Simulation summary

r²SCAN+rVV10 gives Ir substituting for Mg in CdMg₃Te₄ (No. 215) (ordered alloy) a nearest-neighbour Ir–Te distance, charge state +2 of 2.57 angstrom, an off-center distance of the Ir dopant, charge state +2 of 0.10 angstrom, a nearest-neighbour Ir–Te distance, charge state 0 of 2.67 angstrom, an off-center distance of the Ir dopant, charge state 0 of 0.01 angstrom, a nearest-neighbour Ir–Te distance, charge state -1 of 2.64 angstrom and an off-center distance of the Ir dopant, charge state -1 of 0.31 angstrom.